First-principles data

GGA-PBEsol run on Pb2CN2Br2 (C2/m, #12) finished: transverse speed of sound in a polycrystal = 1.474 km/s, elastic Debye temperature = 174.2 K